We ran DFT (r2SCAN) on Ba2InSbO6 (Fm-3m) and found that its shear modulus is 90 GPa and its Young's modulus is 225 GPa.
We ran DFT (r2SCAN) on orthorhombic RbAlF<sub>4</sub> (Pmmn, no. 59) and found that its shear modulus is 35 GPa and its Young's modulus is 85 GPa.
When CaCu4In (F-43m) is calculated with DFT-PBEsol, the shear modulus is 46 GPa and the Young's modulus is 119 GPa.
We ran DFT (r2SCAN) on cubic Ru<sub>2</sub>CrGe (Fm-3m, no. 225) and found that its shear modulus is 149 GPa and its Young's modulus is 372 GPa.